PET-OMAD-S (machine-learned potential) run on Ba3Mg3In2Ga in P-62m finished: volume = 31 Å^3/atom
LDA run on GeSe2 in I-42d, (110) plane strained biaxially by -1.5% (remark: doubtful: it relaxed to a cell whose proportions differ from the given one's by over 8%) finished: volume = 25 Å^3/atom
GGA-PBEsol run on Pd5Si2 in C2/c, at a pressure of 4 GPa finished: volume = 14 Å^3/atom
rev-vdW-DF2 run on TaW3S5Se3 in Cm finished: DOS within ~0.4 eV of EF = 0.287 states/eV per atom
PET-OMat-S (machine-learned potential) run on fergusonite LuNbO4 in C2/c finished: volume = 12 Å^3/atom
rev-vdW-DF2 run on HfTa2Pt2S10 in C2/m, at a pressure of 3 GPa finished: reflectance at 589 nm = 38.67 %, n at 589 nm = 3.218, extinction coefficient at 589 nm = 1.788, n at 193 nm = 2.222, extinction coefficient at 193 nm = 1.655
r²SCAN run on Rb2Na3Br5 in C2/m finished: electron effective mass = 0.37 mₑ
HSE12 run on Ga4Al3InAs6Sb2 in Cm finished: theoretical E_gap = 1.2 eV
MVS run on Hf3Ga5 in Pmmm finished: DOS within ~0.2 eV of EF = 0.413 states/eV per atom
MVS run on SiC in P3m1, +0.75% shear strain between [11-20] and [0001] finished: theoretical direct band gap = 3.395 eV [expt.: unstrained SiC (3C, F-43m): smallest direct gap 6.0 eV (298 K)]
GGA-PBEsol run on A15-type V3Ge, uniaxially strained by +1.5% along [110] finished: DOS within ~0.2 eV of EF = 1.503 states/eV per atom, elastic strain energy = 0.495 meV atom⁻¹, σ_uniaxial (tensile > 0) = 2.072 GPa
HSE06 run on SnTe in P6_3/mmc, initialized in the wurtzite phase (remark: doubtful: it includes the strain energy of another functional's geometry) finished: ΔE relative to the NiAs-type structure = 79.95 meV atom⁻¹
GFN1-xTB (tight binding) run on Zr2S in P6_3/mmc finished: volume = 25 Å^3/atom
SevenNet-l3i5 (machine-learned potential) run on Co3RuNi4Si4 in Cc (remark: doubtful: it relaxed to a cell whose proportions differ from the given one's by over 8%) finished: energy difference ΔE with respect to the Pm ordered configuration = 9.401 meV atom⁻¹
r2SCAN+D3(BJ) run on Mo2Re2SSe7 in Cm, uniaxially strained by -1.6% along [001] finished: a-axis length = 26.62 Å, unit-cell parameter b = 3.233 Å, unit-cell edge length c = 5.685 Å, density = 7.982 g/cc, average distance from each atom to its closest neighbor = 2.479 Å, shortest S–neighbor distance in the first coordination shell = 2.344 Å
GGA-PBEsol run on AgZnAlSe3 in Cm, Cm atomic arrangement with 71% mixed pairs finished: volume = 24 Å^3/atom